Within DFT (r2SCAN), the (010) NbW$_2$Mo$_3$ surface [Cmmm] (d$_{slab}$ = 19.0 Å) is found to have a density of electronic states g(E) within roughly 0.2 eV on either side of the Fermi level of 0.800 states/eV per atom.
the (110) Ta$_3$Mn surface [P4/mmm] (d$_{slab}$ = 8.8 Å) was studied in DFT (PBEsol), where its density of electronic states g(E) within roughly 0.2 eV on either side of the Fermi level equals 0.989 states/eV per atom.
the (010) La$_3$RuSn surface [P2$_1$/m] (d$_{slab}$ = 10.9 Å) was studied in DFT (r2SCAN), where its density of electronic states g(E) within roughly 0.2 eV on either side of the Fermi level equals 0.745 states/eV per atom.
The (100) surface of MgLaSn [P4/nmm] (9.2 Å film) was studied in r2SCAN+SOC, where its density of electronic states g(E) within roughly 0.2 eV on either side of the Fermi level equals 0.739 states/eV per atom.
the (110) Ta$_2$Ru$_3$IrAl$_2$ surface [P4mm] (d$_{slab}$ = 10.8 Å) was studied in DFT (r2SCAN), where its density of electronic states g(E) within roughly 0.2 eV on either side of the Fermi level equals 0.318 states/eV per atom.
the (110) Ta$_2$CN surface [Cmc2$_1$] (d$_{slab}$ = 12.4 Å) was studied in hybrid DFT (HSE06), where its density of electronic states g(E) within roughly 0.2 eV on either side of the Fermi level equals 0.328 states/eV per atom.
the (100) orthorhombic YFeO$_3$ surface (d$_{slab}$ = 11.1 Å) was studied in vdW-DF, where its density of electronic states g(E) within roughly 0.2 eV on either side of the Fermi level equals 0.436 states/eV per atom, its degree of spin polarisation around E$_F$ equals -61.17 % and its maximum site-projected spin moment equals 3.019 μ_B.
A (10-10) thin film of Ag$_5$Al (approximately 9 Å in thickness, {11-20}-oriented in the parent hexagonal frame, lithium in place of the outermost silver) was studied in hybrid DFT (HSE06) (remark: doubtful), where its density of electronic states g(E) within roughly 0.2 eV on either side of the Fermi level equals 0.247 states/eV per atom.
Within WC, a (0001) thin film of CoCu$_4$ (slab thickness ca. 10 Å, Miller indices {111} in the underlying cubic lattice, Ag substitution at the outermost Cu positions) is found to have a density of electronic states g(E) within roughly 0.2 eV on either side of the Fermi level of 0.551 states/eV per atom, a degree of spin polarisation around E$_F$ of -44.37 % and a maximum site-projected spin moment of 1.654 μ_B.
Within DFT (r2SCAN), the (110) ordered Hf$_{0.5}$Ti$_{1.5}$Pd surface [P4mm] (d$_{slab}$ = 8.8 Å) is found to have a density of electronic states g(E) within roughly 0.2 eV on either side of the Fermi level of 1.087 states/eV per atom.
A (10-10) thin film of SrAl (around 12 angstroms thick, outermost aluminum swapped out for gallium) was studied in hybrid DFT (HSE06), where its density of electronic states g(E) within roughly 0.2 eV on either side of the Fermi level equals 0.592 states/eV per atom.
the (110) Au$_2$GeBi$_2$ surface [P-1] (d$_{slab}$ = 7.7 Å) was studied in hybrid DFT (HSE06), where its density of electronic states g(E) within roughly 0.2 eV on either side of the Fermi level equals 0.315 states/eV per atom.